Formula  Symmetry  Case  Theory  Remark  Result
(2×2)-O/Ru(0001) (0.25 ML, hcp hollow)  -  surface Ru atom (bonded to O and 9 Ru, and to Cl of the adsorbate; 1.1 Å below the adsorbate-free surface's top heavy atom; one of 5 alike) beside reacted Cl2 (split into 2 × Cl (on Ru)), coverage 0.99 per nm²  RPBE ΔSCF on r2SCAN+rVV10 geometries  other products may be lower  BE(Ru 3d5/2) relative to the Fermi edge with single-line experimental calibration 280.21 eV; Ru 3d5/2 core-level shift with respect to the substrate line 0.21 eV
zinc-blende InP  F-43m  interstitial F  DD-RSH-CAM  a lower state may be missing; this method missed its lab check  highest stable charge state 1 e; lowest stable charge state -1 e
clean Si-Co-Si trilayer-terminated CoSi2(111)  -  Ti atom (bonded to 4 F, and to Co of the surface) of intact adsorbed TiF4, coverage 0.91 per nm²  RPBE ΔSCF on r2SCAN+rVV10 geometries  its lab check passed, but had no case like this; its calibration, in a metal, may not carry over; less sure for a transition metal in a compound  BE(Ti 2p3/2) relative to the Fermi edge with single-line experimental calibration 455.86 eV
amorphous InGaZnO4  -  In atom (bonded to 5 O; 3.50 Å from the defect) at an O vacancy holding two H (charge 0; as two H on metals; the missing O was bonded to 1 In, 1 Ga and 1 Zn; nearest metals Ga at 1.8 Å, Zn at 2.2 Å, In at 2.3 Å, Zn at 2.8 Å and Ga at 3.6 Å)  LAK on r2SCAN geometries  such values missed their lab check, which had only other elements; a learned potential made the glass; includes a lasting rearrangement of the glass  ¹¹⁵In nuclear quadrupole coupling constant (C_Q) 210 MHz
the reaction CH3* + O* → CH2* + OH* on Rh(211)  -  -  optB88-vdW//rev-vdW-DF2  the same calculation in rev-vdW-DF2 missed its lab check  reaction barrier referenced to the separately adsorbed reactants 1.23 eV
ScAl7N8  Cm, No. 8  B-on-N substitution, an ordered alloy, on the 2a site with 4 Al neighbours at a mean 1.94 Å  G0W0@r2SCAN + r2SCAN relaxation energies  the host's gap may be too narrow; not converged with the cell's size; not checked against measurements  transition level ε(-1/-2) measured from the VBM 3.74 eV
4H-SiC  -  diffusion of the Sb_Si-V_Si complex, path: the lowest for long-range travel within one plane, charge +1  r²SCAN  a rival form or path lies close; the supercell may bias an open shell's anisotropy; not checked against measurements  slope of migration energy vs. tensile biaxial strain in the (001) plane -336 meV/%; smallest signed change in migration barrier per unit tensile strain over all orientations, uniaxial stress along [100] -195 meV/%; upper limit over orientations of the slope of hopping barrier versus tensile strain, uniaxial loading along [100] -31 meV/%
hydroxylated m-HfO2(-111) (2.3 terminal OH/nm², 2.3 bridging OH/nm²)  -  (dimethylamino)trimethylsilane adsorbed, 1.31 nm² cell  r2SCAN+rVV10  -  difference in cell dipole moment, after minus before adsorption (positive if its positive end points outward) 0.42 e Å; zero-point vibrational energy correction to E_ads 0.12 eV; harmonic adsorption entropy at 250 °C and 1 bar -225 J/(mol K)